Calculated properties

Crystal & Symmetry & Theory & Pu 5f orbital occupancy per atom & Plutonium 5f band centre (filled states only, valence band top at zero) [eV] & O 2p orbital occupancy per atom & Oxygen 2p band centre (filled states only, valence band top at zero) [eV] \\
\hline
LuO4Pu & P4/mmm, #123 & r²SCAN+U & 4.6 & -2.02 & 4.7 & -2.83 \\